Simulation summary

(010) V$_5$Ge surface in Cmmm, 6.1 Å thick layer by r2SCAN -> density of states within about 0.2 eV of the Fermi level 1.591 states/eV per atom
Cs$_3$CuF$_6$ in P$\bar{1}$, $\mathrm{V_{Cs}}^{×}$ (8-fold site), cell size N$_{atoms}$ = 30 by HSE06 -> calculated widest gap near the Fermi level 3.450 eV, calculated gap between filled and empty levels 0.486 eV, net spin moment of the cell 5 μB, largest spin moment on one atom 1.212 μB
(11$\bar{2}$0) CdAlSbS surface in R3m, 8.5 Å thick layer by HSE06 -> mean distance to the nearest neighbour 2.422 Å, distance between the film's outermost nuclei 7.268 Å, shortest distance between two atoms 2.216 Å
PbGeI$_4$ in C2/m, freestanding sheet, number of layers: 1 by r²SCAN+rVV10 -> cleavage energy 0.20 J/m²